Simulation summary

* a free-standing (100) film of 6 cation layers cut from monoclinic (P21/c) Hf0.5Zr0.5O2, Hf and Zr in alternate planes, at +3% biaxial strain, bare: LDA on r2SCAN+rVV10 geometries (remark: not checked against measurements) surface energy γ (mean of both faces, relative to the equally strained crystal) 1.8 J m⁻², energy difference ΔE relative to the undeformed monoclinic (P21/c) bulk crystal 654.2 meV per cation, parent-crystal energy at the film's strain, referenced to the bulk monoclinic P21/c phase at zero strain 111.8 meV per cation, magnitude of the vacuum-level offset between the two faces 0.00 eV
* a free-standing (111) film of 5 cation layers cut from monoclinic (P21/c) ZrO2, at -1.5% biaxial strain, bare: r2SCAN on r2SCAN+rVV10 geometries (remark: not checked against measurements) surface energy γ (mean of both faces, relative to the equally strained crystal) 1.3 J m⁻², energy difference ΔE relative to the undeformed monoclinic (P21/c) bulk crystal 406.7 meV per cation, parent-crystal energy at the film's strain, referenced to the bulk monoclinic P21/c phase at zero strain 22.4 meV per cation, magnitude of the vacuum-level offset between the two faces 0.00 eV